DFT results

Crystal	Symmetry	Case	Theory	Remark	Nearest-neighbour distance dNN of Ni (neighbour: O), charge -2 [Å]	off-centre displacement of the Ni atom at charge -2 [Å]
alpha-quartz germanium(IV) oxide	P3121	point defect Ni_Ge	hybrid DFT (HSE06)	this charge state isn't settled	1.91	0.22